Calculated properties

dissociation step *CNC(CH₃)NC → *CH₃CNC + *CN on the (101̄5) facet of Ru by RPBE//rev-vdW-DF2 (remark: not checked against measurements) -> reaction energy (each species adsorbed separately) -0.67 eV
MoOF₃* → MoOF₂* + F* on Mo(110) precovered with 10.7 O/nm², simulation cell of 1.12 nm² in the surface plane by RPBE//rev-vdW-DF2 (remark: this method puts whole depositions too far uphill; the layer rearranges into a higher form than its reference, and a lower one may exist; an adsorbed state may be short-lived; the layer has a lower arrangement that the search missed) -> reaction energy (each species adsorbed separately) -0.29 eV
a-SiO₂ with an OH site density of 4.1 sites/nm², reaction [C5H13O2Si]* + Ru(chd)(CO)3 → [C5H13O2Si]Ru(chd)(CO)2* + CO (Ru(chd)(CO)3 = tricarbonyl(1,3-cyclohexadiene)ruthenium) at a full inhibitor layer of trimethoxy(propyl)silane (bound by Si(nPr)(OMe)3 + H* → SiC5H13O2* + CH4O; 2.8 per nm²), less one molecule per cell,, lateral cell area: 1.45 nm² by rev-vdW-DF2//r2SCAN+rVV10 (remark: not checked against measurements; one patch of a glass that a learned potential made; the separated products may be too high; the slab has a lower form) -> reaction energy (from the separated reactants to the separated products) 1.01 eV
bond scission of adsorbed CH₃ that gives CH₂* and H* on iridium (111) by rev-vdW-DF2 (remark: not checked against measurements) -> reaction energy (each species adsorbed separately) -0.09 eV
bare W(110), reaction Ru(tmm)(CO)3 → Ru(tmm)(CO)2* + CO* (Ru(tmm)(CO)3 = tricarbonyl(trimethylenemethane)ruthenium) at a full inhibitor layer of acetic acid (bound by AcOH → C2H3O2* + ½ H2; 7.4 per nm²), less one molecule per cell,, 1.48 nm² cell by rev-vdW-DF2//r2SCAN+rVV10 (remark: not checked against measurements; the inhibitors move aside, over an unknown barrier) -> reaction energy (from the separated reactants to the adsorbed products) -0.03 eV
the reaction Al(CH3)3* + RhF6* → Al(CH3)3F* + RhF5* on Rh(111) by RPBE//rev-vdW-DF2 (remark: this method puts whole depositions too far uphill; a bond is so stretched that an adsorbate may be little more than its pieces; a pose with a barely broken bond is lower) -> reaction energy (each species adsorbed separately) -1.26 eV